Calculated properties

## CrB-type YSi in Cmcm, orthorhombic, germanium-on-silicon substitution (GeSi), 1/16 substitution
HSE06 hybrid DFT results
density of states N(E) averaged over approximately EF ± 0.4 eV: 0.415 states/eV per atom

## Ga2Hf8C3N3 in P-3m1, trigonal
BLYP results
density of states N(E) averaged over approximately EF ± 0.4 eV: 0.243 states/eV per atom

## Co6IrTi in P4/mmm, tetragonal
DFT (PBEsol) results
density of states N(E) averaged over approximately EF ± 0.4 eV: 1.445 states/eV per atom
spin polarisation in the vicinity of the Fermi level: 4.77 %
largest local spin magnetic moment μ_spin: 0.843 Bohr magnetons

## Ta7Si in I4/mmm, tetragonal
BEEF-vdW results
density of states N(E) averaged over approximately EF ± 0.4 eV: 0.961 states/eV per atom